DFT results

| compound | symmetry | system | functional | result | measured |
|---|---|---|---|---|---|
| SrTl3 intermetallic | Pm-3m, no. 221 | wavelength: 532, thickness: 10 | PBEsol | yellowness (b*) 7; CIELAB chroma C*ab 7; fraction of incident solar radiation absorbed by a flat surface 16 %; luminous transmittance in daylight (10 nm film) 39 %; hyperbolic window width ΔE 0.00 eV; reflectivity difference ΔR between polarisations at λ = 532 nm 0 points | - |
| PbSeO4 | Pmn21, no. 31 | - | r2SCAN | ε∞ (r2SCAN) 3.64 | - |
| Pb2SeBr2 | Pnma, no. 62 | - | r²SCAN+rVV10 | lowest zone-center optical phonon frequency 24 cm-1; max. Gamma-point phonon frequency (incl. LO/TO splitting) 163 cm-1; average frequency of the IR-active modes 55 cm-1 | - |
| CuLa2KTeS3 | Cmcm, no. 63 | - | HSE06 | computed energy gap 2.31 eV | - |
| defect chalcopyrite ZnGa2Te4 | I-4 | temperature: 300, bands: hse06, carriers: electrons, doping: 19 | strained cells' levels (r²SCAN, without spin-orbit coupling) | deformation potential Ξ of the conduction band 1.3 eV | - |
| CuAuTe | F-43m | - | r²SCAN+rVV10 | net magnetization 0.00 μB/atom | - |
| As2O2Cl6 | P21/c | - | r²SCAN+rVV10 | average volume per atom 23.0 Å^3/atom | - |
| ZrCu2Be intermetallic | Fm-3m, no. 225 | - | PBE | computed energy gap 0.00 eV | - |
| Li2Rh3AgBi3 intermetallic | P63/mcm, no. 193 | - | r²SCAN+rVV10 | density ρ 10.87 g/cm^3; crystal binding energy relative to isolated atoms 3.72 eV per atom; Fermi-level density of states 0.524 per eV per atom | - |
| CuGeBO4 | I-4, no. 82 | - | HSE06 | computed energy gap 2.40 eV | - |
| Sr2GaTaO6 (strontium gallium tantalum oxide) | I4/m, no. 87 | - | r2SCAN | ε(0) 26.4 | Sr(Ga0.5Ta0.5)O3 (alloy, cubic): static permittivity = 26.9 |
| Ga7Ge2Sb9H2 | Amm2, no. 38 | - | r²SCAN with spin-orbit coupling | VB-edge spin splitting Δv from r2SCAN 7 meV; Rashba parameter at the VBM (r2SCAN) 0.62 eV Å; fraction of the valence-band-edge spin texture along a single axis (r2SCAN) 99 %; overall proportion of VBM spin polarization along one axis from r2SCAN 99 %; r2SCAN spin splitting at the conduction band minimum 9 meV | - |